crystal & space group & case & method & average of the two in-plane principal stresses (tension taken as positive) [GPa] \\
\hline
rhombohedral KNbO3 & R3m & -2.25% biaxial strain in the (0001) plane & RPBE & -5.274 \\